Task: estimate the r2SCAN meta-GGA result for an O atom (bonded to 1 In, 1 Ga and 1 Zn; 3.02 Å from the defect) at an O vacancy holding one H (charge -1; as H on metal; the missing O was bonded to 3 In and 1 Ga; nearest metals In at 2.0 Å, Ga at 2.1 Å, In at 2.2 Å, In at 2.2 Å and Zn at 3.3 Å) in amorphous In-Ga-Zn oxide (In:Ga:Zn = 3:1:2) (remark: not checked against measurements; a learned potential made the glass; it may ionize in a larger cell; metals trap two of the electrons, and in HSE06 such forms are almost never as stable as charge +1; without the cell's charged background, about 0.2 eV higher per unit of positive charge; with the core hole its sign may differ).
Answer: ΔE_B(O 1s, initial state) with respect to the pristine-film O average -0.47 eV and initial-state ΔBE(O 1s) vs. the same atom without the defect 0.03 eV

Task: estimate the r2SCAN+rVV10 result for one He atom in CaMgSi₂O₆ in non-crystalline form (at one cell's bottleneck, in a ring of 2 Ca, 1 Mg, 1 Si and 4 O atoms, centred 1.98 Å from the nearest atom of the undisturbed glass, closest contact He to Ca 2.15 Å) (remark: a learned potential made the glass).
Answer: hop length d over the migration barrier 5.0 Å, maximum net displacement of a glass atom in the jump over the barrier 0.1 Å, hopping barrier for that one jump from its shallower minimum, using coarser settings 0.54 eV and activation energy for that single hop out of the deeper well (coarser computational settings) 0.57 eV

Task: estimate the PBEsol on HSE06 geometries result for the C_N–Y_Al pair in wurtzite AlN (charge 0, spin 1/2, about C3v symmetry, nucleus: Y with 4 N at 2.16 to 2.98 Å and 1 C at 2.22 Å, part of the defect, 2.22 Å from the atom with the most spin) (remark: the isotropic part lacks core polarization).
Answer: isotropic part of the ⁸⁹Y hyperfine tensor -115 MHz and axial component b of the ⁸⁹Y hyperfine tensor (where A∥ = a + 2b) -12.4 MHz

Task: estimate the r2SCAN+rVV10//rev-vdW-DF2 result for the reaction AlI3* → AlI2* + I* on Al/Sc-terminated Al3Sc(111) precovered with 3.0 (Cp) per nm² (2.03 nm² cell) (remark: the same calculation in rev-vdW-DF2 missed its lab check on clean surfaces' barriers; may include a further rebuilding of the surface; any barrier to entering the layer is left out).
Answer: E_a,app (from the gas-phase reactant) -0.59 eV

Task: estimate the RPBE result for oxygen vacancy near the a-Al₂O₃/a-SiO₂ interface (6.1 Å into the amorphous SiO2 from interface 1, total charge 0, reaction: among the atoms of Si-Si + a free H atom, a step that forms Si-H) (remark: one path at one site in one model; a more direct path may be much lower; may include a change elsewhere in the stack; not checked against measurements).
Answer: reverse barrier 3.20 eV

Q: What does transition-state theory on RPBE with r2SCAN+rVV10's prefactor give for an isolated Sn adatom on Re(0001) (remark: the same calculation in r2SCAN+rVV10 missed its lab check on barriers; only a scale, as the barrier is under 3 kT)?
A: The hopping rate per path in the easiest direction at 250 °C is 1.3e+11 s⁻¹ and the hopping rate per path in the easiest direction at 400 °C is 2.2e+11 s⁻¹.

Q: What does LDA on r2SCAN+rVV10 geometries give for a ferroelectric Pca2_1 Hf₀.₅Zr₀.₅O₂(001) film sandwiched between W(110) electrodes under short-circuit conditions (bcc W strained to fit an ordered-alloy film of 8 cation layers, sharp interfaces, single domain, P defined relative to cubic fluorite, additional N incorporated at the top-electrode interface (1/2 per outermost cation)) (remark: not checked against measurements; such voltages were far off in lab checks, mostly with the wrong sign)?
A: The built-in potential difference at zero D field (electron SBH, top minus bottom) is 0.05 V.

Q: What does harmonic transition-state theory on RPBE//rev-vdW-DF2 give for the reaction Ru(C6H6)(chd)* → Ru(chd)* + C6H6* on Al/Ru-terminated RuAl(110) (chd: 1,3-cyclohexadiene) (remark: the path may rise further; only an estimate, as no saddle converged)?
A: The log10 of the reverse reaction rate per site in s⁻¹ at unit coverages and 300 °C is -16.0 and the log10 of the reaction probability per incident gas molecule at 300 °C is -24.4.

Q: What does r2SCAN on r2SCAN+rVV10 geometries give for a surface Pd atom (bonded to 9 Pd, and to Cl of the adsorbate; level with the adsorbate-free surface's top heavy atom; one of 6 alike) beside reacted Si2Cl6 (split into Cl3Si (on Pd), 2 × Cl (on Pd) and ClSi (on Pd)) on clean (111) surface of palladium (coverage 0.95 × 10¹⁴ cm⁻²) (remark: other products may be lower)?
A: The ground-state QTAIM charge of Pd is 0.08 e, the q_Bader(Pd) with the core hole (hole charge included) is 0.25 e and the initial-state ΔBE(Pd 3d5/2) range across like atoms (max − min) is 0.22 eV.

Task: estimate the HSE06 hybrid DFT result for the Mn_Ga–V_N pair in alpha-GaN (charge -1, spin 2, about C1 symmetry, nucleus: N with 4 Ga at 1.94 to 1.95 Å, 4.31 Å from the atom with the most spin) (remark: may be spin-contaminated).
Answer: principal component of A(¹⁴N) with the smallest absolute value -3.16 MHz, principal component of A(¹⁴N) with the second-largest magnitude -3.18 MHz, principal ¹⁴N hyperfine coupling constant of largest magnitude -3.97 MHz and core contribution to A_iso(¹⁴N) 0.29 MHz

Task: estimate the transition-state theory on r2SCAN+rVV10 result for the reaction O-Zr(NMe2)3* + H2O → O-Zr(NMe2)2(OH)* + HNMe2 (co-reactant's ligand exchange; following O-H* + Zr(NMe2)4 → O-Zr(NMe2)3* + HNMe2; the grafted Zr is bonded to two O of the surface) on hydroxylated monoclinic HfO2(-111), with 2.3 terminal OH and 2.3 bridging OH per nm² (1.31 nm² cell) (remark: this method missed its lab check on barriers; the barrier may be largely the molecule's release from another site).
Answer: log10(rate/s⁻¹) per free site from the gas at 1 Torr, 400 °C 1.3, log₁₀ of the first-order rate constant for reaction from the adsorbed state, in s⁻¹, at 100 °C -5.1, log₁₀ of the first-order rate constant for reaction from the adsorbed state, in s⁻¹, at 200 °C -1.3, log₁₀ of the first-order rate constant for reaction from the adsorbed state, in s⁻¹, at 300 °C 1.2 and log₁₀ of the first-order rate constant for reaction from the adsorbed state, in s⁻¹, at 400 °C 2.9

Q: What does r2SCAN+rVV10 give for rs-ZnS with 41.7 cation% Mg (zero pressure, one Zn₂₈Mg₂₀S₄₈ SQS)?
A: The average QTAIM atomic charge of Zn is 1.06 e, the average QTAIM atomic charge of Mg is 1.70 e and the average QTAIM atomic charge of S is -1.33 e.

Q: What does HSE06 on r2SCAN geometries give for a Zn atom (bonded to 4 O; 3.73 Å from the defect) at an O vacancy holding one H (charge +1; as H on metal; the missing O was bonded to 4 Zn; nearest metals Zn at 1.9 Å, Zn at 2.0 Å, Zn at 2.0 Å, Zn at 2.6 Å and In at 3.0 Å) in amorphous indium-zinc oxide (1:5 In:Zn) (remark: such values missed their lab check; a learned potential made the glass)?
A: The ⁶⁷Zn quadrupolar coupling constant C_Q is 16.0 MHz.

Task: estimate the r2SCAN meta-GGA result for Fe on Al's site in alpha-Al2O3 (space group R-3c) (charge +1, 2 unpaired electrons).
Answer: Fe–O distance (4th to 5th nearest O atoms) 1.92 Å, radial spring constant between iron and the 4th to 5th closest oxygen atoms 6.9 eV/Å², d(Fe–O) for the 6th nearest O atom 1.93 Å and bond-stretching force constant k between Fe and its 6th closest O atom 6.5 eV/Å²

Q: What does PBEsol on HSE06 geometries give for interstitial O (charge 0; 2.2 Å into the amorphous SiO2 from the interface; nearest its centre are O at 0.0 Å, O at 1.5 Å and Si at 1.7 Å) in a stack of bilayer of a-HfO₂ on top of a-SiO₂ (remark: atoms' shifts narrowly missed their lab check; one small model of the interface)?
A: The initial-state O 1s BE with the defect minus that without it, for one atom 1.5 Å from the defect center is 1.75 eV, the initial-state Si 2p BE with the defect minus that without it, for one atom 1.7 Å from the defect center is -0.20 eV, the initial-state Si 2p BE with the defect minus that without it, for one atom 2.4 Å from the defect center is 0.10 eV, the initial-state O 1s BE with the defect minus that without it, for one atom 2.5 Å from the defect center is 0.08 eV, the mean defect-induced chemical shift of the oxygen 1s binding energy (initial state, 2 atoms at 2.6 Å from the defect centre) is 0.01 eV and the initial-state O 1s BE with the defect minus that without it, for one atom 2.7 Å from the defect center is 0.12 eV.

Task: estimate the r2SCAN on HSE06 geometries result for the Be_C–V_C pair in cubic diamond (C) (charge -1, spin 1/2, about Cs symmetry, nucleus: C with 3 C at 1.51 to 1.53 Å and 1 Be at 1.74 Å, 4.02 Å from the atom with the most spin).
Answer: Voronoi spin population of the atom 0.067 electrons

Q: What does r2SCAN meta-GGA give for Ta diffusion by exchange with a vacancy in RuTi (space group Pm3̄m) (from substitutional Ta on the Ru sublattice plus an Ru vacancy, the most stable pair having Ta on an Ti site)?
A: The Bader charge on Ta in the most stable configuration is 0.93 e, the magnetic moment of Ta in the lowest-energy state is 0.12 μ_B, the defect-induced volume change upon relaxation, lowest-energy state is 2.9 Å^3, the shortest Ta-Ru distance in the lowest-energy state is 2.64 Å and the shortest Ta-Ti distance in the lowest-energy state is 2.77 Å.

Task: estimate the r2SCAN+rVV10 result for the reaction SiH2Cl* → SiH2* + Cl* (decomposition of an adsorbed fragment; the group's Cl moves to a surface Si atom that is three or more bonds from its site, and its Si atom bonds to a surface Si atom that is two bonds from its site) at the two atoms of one dimer (Si-SiH2Cl and Si-Cl) on otherwise bare Si(001)-(2×1) strained +3.0% in plane (2.51 nm² supercell) (remark: not checked against measurements; a bare dimer is flat rather than buckled in some state; on this stretched face a flat dimer may be lower; the path was followed in a higher electronic state; the reference surface relaxed to a lower form).
Answer: reaction energy (ΔE_rxn) -0.70 eV

Task: estimate the HISS result for an O vacancy near the interface of monoclinic ZrO2(001) on amorphous SiO2 (0.5 Å into the monoclinic ZrO2 from interface 2, at a site bonded to 1 Si + 2 Zr) (remark: one site in one model; a nearby site is lower; a lower state of another sort isn't counted; the same calculation in HSE06 missed its lab check).
Answer: defect level (+2/0) measured from the valence band edge of monoclinic ZrO₂ 4.74 eV

Task: estimate the r2SCAN meta-GGA result for nitrogen substituting for oxygen near the interface of amorphous Al₂O₃ on amorphous InGa₃Zn₂O₈ (at a depth of 0.2 Å in amorphous InGa₃Zn₂O₈ from interface 1, with 1 Al, 1 Ga and 1 Zn nearest neighbors) (remark: one site in one model; the glass itself may hold the carrier; a nearby site is lower; a lower state of another sort isn't counted; includes a wider rearrangement of the stack; not converged with the cell's size; the same calculation in HSE06 missed its lab check).
Answer: thermodynamic charge-state transition energy (+4/+3) measured from the valence band top of amorphous InGa₃Zn₂O₈ 0.50 eV and thermodynamic charge-state transition energy (+3/+2) measured from the valence band top of amorphous InGa₃Zn₂O₈ 0.98 eV

Task: estimate the HSE06 hybrid DFT result for Be on Ga's site next to Ti on Ga's site in β-Ga2O3 (space group C2/m) (charge +1, spin 1/2, on the Ga site with 4 O at a mean 1.84 Å and the Ga site with 6 O at a mean 2.00 Å, about Cs symmetry, nucleus: Ga with 4 O at 1.82 to 1.86 Å, 3.24 Å from the atom with the most spin).
Answer: ⁶⁹Ga nuclear quadrupole coupling eQV_zz/h -16.4 MHz, asymmetry parameter of the electric-field-gradient (EFG) tensor 0.55 and Voronoi spin population of the atom -0.001 electrons

Q: What does PBEsol on HSE06 geometries give for interstitial H (charge +1; 0.2 Å into the amorphous Si3N4 from the interface at the N face (000-1) of GaN; nearest its centre are H at 0.0 Å, N at 1.0 Å and N at 2.3 Å) in a stack of Si3N4 on the polar faces of GaN (remark: atoms' shifts narrowly missed their lab check; one small model of the interface)?
A: The initial-state N 1s BE with the defect minus that without it, for one atom 1.0 Å from the defect center is 1.95 eV, the initial-state N 1s BE with the defect minus that without it, for one atom 2.3 Å from the defect center is 0.55 eV, the mean defect-induced chemical shift of the gallium 2p binding energy (initial state, 2 atoms at 2.4 Å from the defect centre) is 0.85 eV, the initial-state Ga 2p BE with the defect minus that without it, for one atom 2.5 Å from the defect center is 0.92 eV, the initial-state N 1s BE with the defect minus that without it, for one atom 3.0 Å from the defect center is 0.36 eV and the defect-induced initial-state Si 2p binding-energy shift for one atom 3.0 Å from the defect center (lower-valued of 2 site types at that distance) is 0.31 eV.

Q: What does LAK on r2SCAN geometries give for a Zn atom (bonded to 4 O; 3.33 Å from the defect) at an O vacancy holding two H (charge 0; as two H on metals; the missing O was bonded to 1 Ga and 3 Zn; nearest metals Ga at 1.6 Å, Zn at 2.1 Å, Zn at 2.2 Å, Zn at 2.7 Å and Zn at 3.4 Å) in a-InGaZnO (In:Ga:Zn = 1:3:6) (remark: such values missed their lab check; a learned potential made the glass)?
A: The ⁶⁷Zn quadrupolar coupling constant C_Q is -18.9 MHz.

Task: estimate the HSE06 hybrid DFT result for a regular Al-O bond near the interface of Al2O3 on In-terminated InAs(001) (2.4 Å into the amorphous Al2O3 from interface 1, the upper cation-terminated (001) face of InAs against Al2O3, total charge 0, reaction: among the atoms of Al-O + H2, a step that breaks O-Al, O-Al, Al-O, Al-O, Al-O, Al-O and H-H and forms In-H, Al-O, Al-O, O-Al and O-H) (remark: one path at one site in one model; an end point may not be fully relaxed; not checked against measurements).
Answer: E_FS − E_IS 0.07 eV

Task: estimate the DFT-LDA result for a (111) superlattice of perovskite CaTiO3 and CaHfO3 (3 and 1 cation planes in turn, stress-free, space group P21/c, pseudocubic axes a ≤ b ≤ c) (remark: the same calculation in r2SCAN+rVV10 missed its lab check).
Answer: polar soft-mode frequency ω_SM along a 140 1/cm, soft-mode frequency along the b axis 132 1/cm, soft-mode frequency ω_s in the c direction 132 1/cm, fraction of the a-axis ionic permittivity due to the soft mode 0.52, fraction of the b-axis ionic permittivity due to the soft mode 0.22 and soft-mode fraction of the ionic dielectric tensor component ε_ion,cc 0.22

Q: What does HSE06 hybrid DFT give for Cd_Ge in tetragonal GeO₂ (charge -1, spin 1/2, about D2h symmetry, nucleus: Ge with 6 O at 1.79 to 1.93 Å, 3.48 Å from the atom with the most spin, mean of 4 alike) (remark: the isotropic part lacks core polarization)?
A: The a_iso(⁷³Ge) is 0.65 MHz and the ⁷³Ge dipolar hyperfine constant T (A∥ = a_iso + 2T) is -0.04 MHz.

Task: estimate the r2SCAN meta-GGA result for an In atom (bonded to 6 O; 3.81 Å from the defect) at an O vacancy (charge +2; the missing O was bonded to 4 In; nearest metals In at 2.2 Å, In at 2.4 Å, In at 2.6 Å, In at 2.7 Å and In at 3.5 Å) in amorphous indium-gallium oxide (2:1 In:Ga) (remark: such values missed their lab check, which had only other elements; a learned potential made the glass).
Answer: QCC C_Q for In-115 207 MHz and EFG tensor asymmetry 0.75

Task: estimate the HSE06 hybrid DFT result for Ti on Hf's site next to interstitial H in HfZrO4 (space group Pc) (polar orthorhombic phase, Hf and Zr in alternate (001) planes, charge 0, spin 1/2, about C1 symmetry, nucleus: Hf with 7 O at 2.02 to 2.26 Å, 3.99 Å from the atom with the most spin) (remark: hardly checked against measurements for such a metal; the isotropic part lacks core polarization).
Answer: Hf-177 isotropic HFCC 1.28 MHz and ¹⁷⁷Hf anisotropic hyperfine parameter b (A∥ = a + 2b) 0.12 MHz

Task: estimate the optB88-vdW//rev-vdW-DF2 result for Ir(C2H4)2(acac) adsorbed on Ir(211) precovered with 5.5 H per nm² (1.82 nm² cell, acac: acetylacetonate) (remark: the same calculation in rev-vdW-DF2 missed its lab check on clean surfaces).
Answer: adsorption energy (negative values indicate binding) -1.98 eV

Task: estimate the r2SCAN meta-GGA result for the B_Si–C_Si pair in 3C-SiC (space group F4̄3m) (3C polytype, charge 0, Cs symmetry, local vibrational mode: the 2nd highest of 6, mostly of atoms other than the defect's C and B, in a phonon gap).
Answer: squared amplitude of the normalized mass-weighted eigenvector on a C atom 1.65 Å from the defect B, largest of 3 such values 0.34, 2nd largest fractional contribution to the mode kinetic energy among the 3 C neighbours 1.65 Å away from the B of the defect 0.14, E_kin(atom)/E_kin(mode) for C at 1.68 Å from the defect's C (higher ratio of 2 such atoms) 0.05, fraction of the mode's kinetic energy localized on the defect's B atom 0.05, fraction of the mode's kinetic energy on a C atom 1.68 Å from the defect C (smaller fraction of 2 such atoms) 0.03 and squared amplitude of the normalised mass-weighted eigenvector on a C atom 1.65 Å from the defect B, 3rd largest of 3 such values 0.02

Task: estimate the r2SCAN meta-GGA result for a Zn atom (bonded to 4 O; 2.94 Å from the defect) at interstitial H (charge -1; as H on metal; nearest metals Zn at 1.7 Å, Zn at 1.7 Å, Zn at 2.6 Å, Zn at 2.7 Å and Zn at 2.9 Å) in amorphous indium-zinc oxide (1:2 In:Zn) (remark: not checked against measurements; a learned potential made the glass; usually not the lowest form at this charge; includes a lasting rearrangement of the glass; without the cell's charged background, about 0.2 eV higher per unit of positive charge; with the core hole its sign may differ).
Answer: ΔE_B(Zn 1s, initial state) with respect to the pristine-film Zn average -0.12 eV and initial-state ΔBE(Zn 1s) vs. the same atom without the defect -0.04 eV

Task: estimate the LAK with a full core hole on r2SCAN geometries result for an O atom (neighbours Ga at 1.96 Å (which has 4 O), In at 2.21 Å (5 O), In at 2.21 Å (5 O), In at 2.23 Å (6 O)) in low-density amorphous InGaZnO₄ (5.53 g/cm³) (defect-free, melt-quenched sample 8, broadened by 1 eV, energy scale aligned to the experimental peak of ZnO) (remark: not checked against measurements; a learned potential made the glass).
Answer: O K-edge absorption cross section at the 1st of 4 peaks 1.16 Mb, cross section at the 2nd of 4 maxima in the O K-edge NEXAFS 0.75 Mb, O K-edge absorption cross section at the 3rd of 4 peaks 0.69 Mb and maximum cross-section of the 4th of 4 peaks in the O K-edge absorption spectrum 0.39 Mb